[RPBE ΔSCF on r2SCAN+rVV10 geometries] pristine NiSi(010) in the Pnma setting with b as the smallest lattice parameter, surface Ni atom (bonded to 4 Si, and to Cl of the adsorbate; 0.2 Å above the adsorbate-free surface's top heavy atom) beside intact adsorbed TaCl5, coverage 0.89 per nm² (remark: its lab check passed, but had no case like this; the thin slab distorts; the surface is metastable, as it has a lower form; at best metastable, as a reacted form is lower): core-level Ni 2p3/2 binding-energy shift (relative to the substrate's own line) = -0.80 eV